r2SCAN run on monoclinic hafnium oxide (P21/c), substitutional Nb on the Hf site neighboring substitutional Mg on the Hf site (remark: the host may rearrange around Mg_Hf–Nb_Hf(+1)) finished: binding energy (Mg_Hf^{×} + Nb_Hf^{•} → (Mg_Hf–Nb_Hf)^{•}, energy cost of separating the pair) = 0.23 eV